Calculated properties

Pd-Cu compound PdCu2 in C2/m, no. 12, under 16 GPa by PBEsol -> density of states within about 0.2 eV of the Fermi energy 0.335 states/eV per atom
barium platinum oxide (BaPtO3) in Cmcm, no. 63, lattice fixed to that of SrPtO3 by r²SCANh -> calculated minimum direct band gap 2.069 eV